Computed values

ZnCuLi₄O₄ (Imm2) was studied in r2SCAN, where its highest magnetic moment on any atom equals 0.64 μB, its saturation magnetization equals 0.00 T and its energy gain of the FM state over the most stable alternative spin configuration equals -5 meV per magnetic atom.